Calculated properties

Task: estimate the LAK result for RuCoPtSi6 (space group Imm2) (+1.5% biaxial strain in the (100) plane).
Answer: DOS within ~0.2 eV of EF 0.175 states/eV per atom, ΔE vs. the undeformed cell 6.097 meV/atom and mean in-plane stress σ∥ (positive = tensile) 4.743 GPa

Task: estimate the r2SCAN+D3(BJ) result for Be7HgSe6Te2 (space group Amm2) (remark: doubtful: it includes the strain energy of another functional's geometry).
Answer: heat of formation -0.7 eV atom⁻¹

Q: What does MACE-MPA-0 (machine-learned potential) give for titanium molybdenum nitride (TiMo3N4) (space group P-6m2) (under uniaxial strain of +0.8% in the [11-20] direction)?
A: The ΔE vs. the undeformed cell is 0.911 meV/atom and the σ_uniaxial (tensile > 0) is 3.677 GPa.

Task: estimate the DFT (LDA) result for CuAu-type NiPt (FM ordering).
Answer: theoretical band gap 0.0 eV
Experiment gives Pt0.5Ni0.5 (alloy, disordered fcc, Fm-3m) a band gap of 0 eV (a metal, no gap).